Calculated properties

## Ir deposition on an Ir(100) substrate by thermal ALD with sequential exposures to Ir(CH₂CHCH₂)(CO)₃ and then N₂H₄, doses: 10 Pa for 2 s then 100 Pa for 10 s, with 5 s purges
a mean-field microkinetic model on RPBE//rev-vdW-DF2 (worse than guessing on published processes) results
remark: this model missed its lab check; the precursor already loosens a ligand as it lands; the model has no sink for the precursor's carbon, so any that stays limits growth; self-limited growth
net growth per cycle (GPC) of Ir at 400 °C: 3.5 atoms/nm²